Simulation summary

1. TlGaPAs in Pmm2, substitutional Si impurity at the Ga site, 12.5% Si: DFT-PBEsol lattice constant a 4.064 Å, lattice constant b 4.117 Å, lattice constant c 5.932 Å, mean distance from the doped site to its 4 nearest neighbours 2.351 Å, change in volume per atom 0.276 %